Computed values

Task: estimate the DFT (r2SCAN) result for a Se-for-O substitution in bixbyite In2O3 in Ia-3, cubic (q = +4, Se displaced from the lattice site on relaxation, similar to a vacancy–interstitial complex).
Answer: off-centre shift of selenium relative to the lattice site 1.78 angstrom